{"compound": "monoclinic zirconia", "space_group": "#14", "system": "(Ge_Zr + Ge_Zr) complex, charge +1, spin 1/2, about Ci symmetry, nucleus: Zr with 7 O at 2.03 to 2.44 Å, 3.92 Å from the atom with the most spin, mean of 2 alike", "method": "DD-PBE0 on HSE06 geometries", "remark": "the isotropic part is numerically unsure by about 3 MHz; the isotropic part lacks core polarization", "a_iso(⁹¹Zr) [MHz]": -1.42}